DFT results

We ran HSE06 ΔSCF on r2SCAN+rVV10 geometries on a Cl atom (in Cl3Si; bonded to Si, and to Hf of the surface) of reacted SiCl4 (split into Cl3Si (on Hf and O) and Cl (on Hf)) on clean m-HfO$_{2}$(001) (coverage 0.95 × 10¹⁴ cm⁻²) (remark: not checked against measurements; the surface is metastable, as it has a lower form; includes a rearrangement of the slab; other products may be lower) and found that its core-level Cl 2p3/2 binding-energy shift (relative to Cl bonded to Si in gaseous SiCl4) is -0.73 eV.